DFT results

Calculations on BiAuSr (space group P-6m2, No. 187) with DFT (r2SCAN) yield a density of electronic states g(E) within roughly 0.2 eV on either side of the Fermi level of 0.223 states/eV per atom and a ⟨v_F⟩ of 3.919 10⁵ m/s.

With hybrid DFT (HSE06), we obtain for NiZn7Pt (space group Fmm2, No. 42) a density of electronic states g(E) within roughly 0.2 eV on either side of the Fermi level of 0.250 states/eV per atom.

Calculations on W3Si2 (space group P4/mbm, No. 127) (ε_biax = +1% in the (001) plane) with hybrid DFT (HSE06) yield a density of electronic states g(E) within roughly 0.2 eV on either side of the Fermi level of 0.365 states/eV per atom, an E_strain of 3.023 meV atom⁻¹ and an average in-plane normal stress (+ tensile, − compressive) of 3.509 GPa.

Calculations on Pd2HfLi (space group Fm-3m, No. 225) with hybrid DFT (HSE06) yield a density of electronic states g(E) within roughly 0.2 eV on either side of the Fermi level of 0.535 states/eV per atom, a ⟨v_F⟩ of 6.693 10⁵ m/s, a G_VRH of 12.63 GPa, a Young's modulus (Voigt–Reuss–Hill average) of 36.63 GPa, an elastic stiffness c11 of 126.7 GPa and an elastic stiffness c12 of 119.3 GPa.

With r²SCAN+rVV10, we obtain for SnZrSe3Te (space group Pm) a density of electronic states g(E) within roughly 0.2 eV on either side of the Fermi level of 0.164 states/eV per atom.

Calculations on ordered Nb2W2.5Mo0.5 (space group P4/mmm, No. 123) with optB88-vdW yield a density of electronic states g(E) within roughly 0.2 eV on either side of the Fermi level of 0.508 states/eV per atom.

With DFT-PBEsol, we obtain for Ru8Nb (space group I4/mmm, No. 139) a density of electronic states g(E) within roughly 0.2 eV on either side of the Fermi level of 1.101 states/eV per atom.

Calculations on InPtZrLi (space group P4/nmm, No. 129) with mTASK yield a density of electronic states g(E) within roughly 0.2 eV on either side of the Fermi level of 0.153 states/eV per atom.

With hybrid DFT (HSE06), we obtain for Cu2SiSe4 (space group I-42m, No. 121) (ε_biax = +0.8% in the (110) plane) a density of electronic states g(E) within roughly 0.2 eV on either side of the Fermi level of 0.631 states/eV per atom.

With hybrid DFT (HSE06), we obtain for InFe2Y2 (space group Cmmm, No. 65) (ε_biax = -1.6% in the (010) plane) a density of electronic states g(E) within roughly 0.2 eV on either side of the Fermi level of 0.528 states/eV per atom, an E_strain of 5.242 meV atom⁻¹ and an average in-plane normal stress (+ tensile, − compressive) of -2.557 GPa.

Calculations on V2ZrTe4 (space group C2/m, No. 12) with DFT (r2SCAN) (remark: not the ground state) yield a density of electronic states g(E) within roughly 0.2 eV on either side of the Fermi level of 0.537 states/eV per atom, a spin polarisation of the electronic states near the Fermi level of 24.25 % and a largest local magnetic moment (spin contribution) of 2.275 μ_B.

Calculations on BaSbAs (space group P21/m, No. 11) with AM05 (remark: doubtful) yield a density of electronic states g(E) within roughly 0.2 eV on either side of the Fermi level of 0.319 states/eV per atom.

With WC, we obtain for Pd5Pt2Co3 (space group P4/mmm, No. 123) a density of electronic states g(E) within roughly 0.2 eV on either side of the Fermi level of 1.048 states/eV per atom, a spin polarisation of the electronic states near the Fermi level of -50.66 % and a largest local magnetic moment (spin contribution) of 2.047 μ_B.

Calculations on ordered BiGaS1.5Te1.5 (space group R3m, No. 160) with vdW-DF-cx yield a density of electronic states g(E) within roughly 0.2 eV on either side of the Fermi level of 0.063 states/eV per atom.

Calculations on SnNiCa (space group P4/nmm, No. 129) with DFT (r2SCAN) yield a density of electronic states g(E) within roughly 0.2 eV on either side of the Fermi level of 0.688 states/eV per atom.

With r²SCAN+SOC, we obtain for Mo5Nb3 (space group Imm2, No. 44) a density of electronic states g(E) within roughly 0.2 eV on either side of the Fermi level of 0.489 states/eV per atom.

With DFT (LDA), we obtain for Pt6CrAs (space group P4/mmm, No. 123) a density of electronic states g(E) within roughly 0.2 eV on either side of the Fermi level of 1.158 states/eV per atom, a spin polarisation of the electronic states near the Fermi level of 37.48 % and a largest local magnetic moment (spin contribution) of 2.553 μ_B.

Calculations on CuIrO4 (space group Cmmm, No. 65) with DFT (r2SCAN) yield a density of electronic states g(E) within roughly 0.2 eV on either side of the Fermi level of 0.434 states/eV per atom, a spin polarisation of the electronic states near the Fermi level of 21.44 %, a G_VRH of 73.43 GPa, a Young's modulus (Voigt–Reuss–Hill average) of 197.0 GPa, a largest local magnetic moment (spin contribution) of 0.665 μ_B and a Voigt-Reuss-Hill Poisson ratio ν_VRH of 0.341.

With DFT-PBEsol, we obtain for NiAs-type TiSb a density of electronic states g(E) within roughly 0.2 eV on either side of the Fermi level of 0.860 states/eV per atom.

With DFT (r2SCAN), we obtain for CuPtCo4 (space group Pmm2, No. 25) a density of electronic states g(E) within roughly 0.2 eV on either side of the Fermi level of 0.663 states/eV per atom, a spin polarisation of the electronic states near the Fermi level of -61.95 % and a largest local magnetic moment (spin contribution) of 2.097 μ_B.

With DFT (LDA), we obtain for Hf2Zr3N4 (space group P-3m1) (+3% biaxial strain in the (0001) plane, other dimensions held) (remark: doubtful: the average over energy may be far from the value at the Fermi level itself, and can even change the other way) a density of electronic states g(E) within roughly 0.2 eV on either side of the Fermi level of 0.523 states/eV per atom.

With hybrid DFT (HSE06), we obtain for Ni6AgCu (space group C2/m) a density of electronic states g(E) within roughly 0.2 eV on either side of the Fermi level of 0.269 states/eV per atom, a spin polarisation of the electronic states near the Fermi level of -17.23 % and a largest local magnetic moment (spin contribution) of 0.991 μ_B.

Calculations on C15 Co2Ti with hybrid DFT (HSE06) yield a density of electronic states g(E) within roughly 0.2 eV on either side of the Fermi level of 0.877 states/eV per atom.

With rMS-RPBEl, we obtain for PtPd2Au (space group P4/mmm) (+1% biaxial strain in the (001) plane) a density of electronic states g(E) within roughly 0.2 eV on either side of the Fermi level of 1.423 states/eV per atom, a ⟨v_F⟩ of 2.807 10⁵ m/s and an average in-plane normal stress (+ tensile, − compressive) of 1.222 GPa.

Calculations on RuFeNa2S6 (space group R-3, No. 148) with r²SCAN+SOC yield a density of electronic states g(E) within roughly 0.2 eV on either side of the Fermi level of 0.675 states/eV per atom, a largest local magnetic moment (spin contribution) of 2.569 μ_B and a largest magnitude of the atomic orbital moment μ_L of 0.029 μ_B.

With BEEF-vdW, we obtain for Ni3Ir7 (space group C2/m, No. 12) a density of electronic states g(E) within roughly 0.2 eV on either side of the Fermi level of 1.436 states/eV per atom, a spin polarisation of the electronic states near the Fermi level of 0.90 % and a largest local magnetic moment (spin contribution) of 0.460 μ_B.

Calculations on PbCu5 (space group C2/m, No. 12) with WC yield a density of electronic states g(E) within roughly 0.2 eV on either side of the Fermi level of 0.298 states/eV per atom.

With PBEsol+SOC, we obtain for La2Au4AgSn3 (space group P-4m2) a density of electronic states g(E) within roughly 0.2 eV on either side of the Fermi level of 0.513 states/eV per atom.

With DFT-PBEsol, we obtain for Ni3LuSi2 (space group P6/mmm, No. 191) (under biaxial strain of +1.5% in the (0001) plane, other dimensions fixed) a density of electronic states g(E) within roughly 0.2 eV on either side of the Fermi level of 0.659 states/eV per atom, an E_strain of 6.017 meV atom⁻¹ and an average in-plane normal stress (+ tensile, − compressive) of 5.202 GPa.

Calculations on Ti3S3Se2Te (space group P3m1, No. 156) (constrained to the Mo3S3Se2Te lattice) with rev-vdW-DF2 yield a density of electronic states g(E) within roughly 0.2 eV on either side of the Fermi level of 0.787 states/eV per atom.

With PBEsol+SOC, we obtain for TaFeLaBaO6 (space group I-4, No. 82) (-1.6% [100] uniaxial strain) a density of electronic states g(E) within roughly 0.2 eV on either side of the Fermi level of 0.396 states/eV per atom, a largest local magnetic moment (spin contribution) of 3.560 μ_B and a largest magnitude of the atomic orbital moment μ_L of 0.122 μ_B.

With hybrid DFT (HSE06), we obtain for Rh5Pd3Ta (space group Imm2, No. 44) a density of electronic states g(E) within roughly 0.2 eV on either side of the Fermi level of 0.720 states/eV per atom.